## Eu2H5 (I41/amd), (100) surface
r2SCAN meta-GGA results
surface energy per unit area: 0.63 J/m²

## V5CAs3(10-10) surface (P63/mcm)
r2SCAN meta-GGA results
surface energy per unit area: 1.37 J/m²

## Cu8In7VSe8S8(22-1) surface (C2)
r2SCAN meta-GGA results
surface energy per unit area: 0.47 J/m²

## Fe6CoSi (P4/mmm), (103) surface
r2SCAN meta-GGA results
surface energy per unit area: 2.54 J/m²

## HfIrCu(031) surface (Imma)
r2SCAN meta-GGA results
surface energy per unit area: 2.27 J/m²

## Ti5Ga4(0001) surface (P63/mcm)
r2SCAN meta-GGA results
surface energy per unit area: 1.83 J/m²

## Cu2BeGeTe4(110) surface (I-4)
r2SCAN+rVV10 results
surface energy per unit area: 0.59 J/m²

## Zn3Cr3O8(01-15) surface (R-3m)
r2SCAN+rVV10 results
surface energy per unit area: 1.59 J/m²

## Dy3U2Ru4(109) surface (I4/mmm)
r2SCAN meta-GGA results
surface energy per unit area: 1.54 J/m²

## Hf2B3(0001) surface (R-3m)
r2SCAN+rVV10 results
surface energy per unit area: 2.32 J/m²

## BaHf7AsO16 (P1), (1-20) surface
r2SCAN meta-GGA results
surface energy per unit area: 0.89 J/m²

## K2TeS3 (P21/c), (010) surface
r2SCAN+rVV10 results
surface energy per unit area: 0.26 J/m²

## Rh5B4(0001) surface (P63/mmc)
r2SCAN meta-GGA results
surface energy per unit area: 1.84 J/m²

## Zr4SiC2(001) surface (Cmcm)
r2SCAN meta-GGA results
surface energy per unit area: 2.04 J/m²

## hexagonal Bi2Ge2Te5(0001) surface
r2SCAN+rVV10 results
surface energy per unit area: 0.15 J/m²

## MnAl6Si2(10-10) surface (P-62m)
r2SCAN meta-GGA results
surface energy per unit area: 0.76 J/m²

## Mo7Cr(10-14) surface (R-3m)
r2SCAN meta-GGA results
surface energy per unit area: 3.08 J/m²

## Mg4Ag3Sn(01-18) surface (R-3m)
r2SCAN meta-GGA results
surface energy per unit area: 0.73 J/m²

## PtTi3N2 (P63/mmc), (10-12) surface
r2SCAN meta-GGA results
surface energy per unit area: 1.98 J/m²

## Ni16GeP5(11-1) surface (P-1), non-spin-polarized
r2SCAN meta-GGA results
surface energy per unit area: 1.94 J/m²

## Ra3GeO5(100) surface (I4/mcm)
r2SCAN meta-GGA results
surface energy per unit area: 0.75 J/m²

## Cu6Sn5 (C2/c), (001) surface
r2SCAN meta-GGA results
surface energy per unit area: 0.89 J/m²

## BaTiO3 (Amm2), (010) surface
r2SCAN+rVV10 results
surface energy per unit area: 1.40 J/m²

## Mg2Co3Si(10-13) surface (P63/mmc)
r2SCAN meta-GGA results
surface energy per unit area: 1.87 J/m²